crystal & symmetry & system & functional & mean atomic volume [Å^3/atom] \\
\hline
CTe2 & P42/mnm & - & rVV10 & 35.1 \\
YCuSnS3 & P21/m & +1.5% biaxial strain in the (001) plane & DFT (PBEsol) & 21.1 \\